First-principles data

RuIr8 in I4/mmm | SevenNet-0 (machine-learned potential) | elastic stiffness coefficient c44: 83.29 GPa | Poisson's ratio (Voigt–Reuss–Hill average): 0.403 | isotropic aggregate VP: 4.358 km/s | polycrystalline shear wave velocity: 1.754 km/s | ΘD (elastic): 242.6 K
Sn₃Ag₂Se₈ in C2/m, substitutional In on the Sn site (InSn) (site 2 of 2), 1 of 6 replaced | rev-vdW-DF2 (remark: doubtful: it includes the strain energy of another functional's geometry) | substitutional energy: 0.1 eV